Simulation summary

When TiPd9Al2 [P4/mmm] is calculated with HSE06, the N(E) within ~0.4 eV of EF is 0.447 states/eV per atom.
We ran HSE06 on a neutral Sc vacancy in Sc3MnAl3Si2 [P31m] (periodic cell with 27 atoms) (remark: not the ground state) and found that its N(E) within ~0.4 eV of EF is 0.335 states/eV per atom, its electron spin polarization in an energy window around EF is -18.20 % and its maximum spin magnetic moment on a single atom is 3.683 μB.
We ran r²SCAN+rVV10 on a neutral Ni vacancy (site 2 of 3) in CoPt6Ni5 [P4/mmm] (periodic cell with 48 atoms) and found that its N(E) within ~0.4 eV of EF is 0.950 states/eV per atom, its electron spin polarization in an energy window around EF is -58.04 %, its net magnetic moment of the simulation cell (spin only) is 34.99 μB and its maximum spin magnetic moment on a single atom is 2.228 μB.
When a W atom occupying a Ti lattice site (site 3 of 3) in Ti5Pd [Cmmm] (doped with 10% tungsten) is calculated with LDA, the N(E) within ~0.4 eV of EF is 1.246 states/eV per atom.
We ran HSE06 on Y6FeIn2 [P-62m] and found that its N(E) within ~0.4 eV of EF is 0.647 states/eV per atom, its electron spin polarization in an energy window around EF is 17.06 % and its maximum spin magnetic moment on a single atom is 2.733 μB.
We ran rVV10 on Pt5Pd3 [R-3m] and found that its N(E) within ~0.4 eV of EF is 1.610 states/eV per atom.
When Pd6MgIn [Cmmm] is calculated with HSE03, the N(E) within ~0.4 eV of EF is 0.416 states/eV per atom.
When Fe2CrCSn [P4/mmm] is calculated with HISS, the N(E) within ~0.4 eV of EF is 0.327 states/eV per atom, the electron spin polarization in an energy window around EF is -25.86 % and the maximum spin magnetic moment on a single atom is 2.998 μB.
When a Pt atom occupying a Pd lattice site (site 1 of 4) in Fe2CoPd9 [P4/mmm] (substitution level 1/36) is calculated with r²SCAN, the N(E) within ~0.4 eV of EF is 0.773 states/eV per atom, the electron spin polarization in an energy window around EF is -45.36 %, the net magnetic moment of the simulation cell (spin only) is 48 μB and the maximum spin magnetic moment on a single atom is 3.575 μB.
When a Nb atom occupying a Ge lattice site in tetragonal MoGe2 (substitution level 1/18) is calculated with PBEsol, the N(E) within ~0.4 eV of EF is 0.312 states/eV per atom.
When neutral antisite Pd on the vanadium sublattice (site 2 of 7) in V13Pd3 [Amm2] (periodic cell with 32 atoms) is calculated with HISS, the N(E) within ~0.4 eV of EF is 0.633 states/eV per atom.
When LaScTiIr2 [I-4m2] is calculated with mTASK, the N(E) within ~0.4 eV of EF is 0.794 states/eV per atom.
We ran r²SCAN on Sc2Ti2Sn2O [I4/mmm] and found that its N(E) within ~0.4 eV of EF is 0.839 states/eV per atom.
When MgTi2Pt2 [P4/mbm] is calculated with r²SCAN+SOC, the N(E) within ~0.4 eV of EF is 0.627 states/eV per atom.
We ran PBEsol on a Zn atom occupying an Au lattice site (site 2 of 3) in La2Au4Ga3Al [C222] (substitution level 1/12) and found that its N(E) within ~0.4 eV of EF is 0.497 states/eV per atom.
We ran PBEsol on V substituting for Cr in Y2CrFe [R3m] (1 in 7) and found that its N(E) within ~0.4 eV of EF is 1.189 states/eV per atom.